Simulation summary

Crystal, Symmetry, Method, Y 4d partial density of states at the Fermi level per eV per Y atom, Co 3d partial density of states at the Fermi level per eV per Co atom, Si 3p partial density of states at the Fermi level per eV per Si atom
YCoSi3, I4mm, r2SCAN meta-GGA, 0.21, 0.40, 0.19